Simulation summary

* SiSeS (No. 4): SCAN+rVV10 energy of mixing ΔE_mix (reference states: SiS2 and SiSe2, both in space group P21/c) 5.485 meV per atom